Computed values

According to SG4, Pt4Ag3Sn (#139) (-1.2% biaxial strain in the (110) plane) has a total energy per atom referenced to zero strain of 3.845 meV/atom and an average in-plane stress (tensile positive) of -3.215 GPa.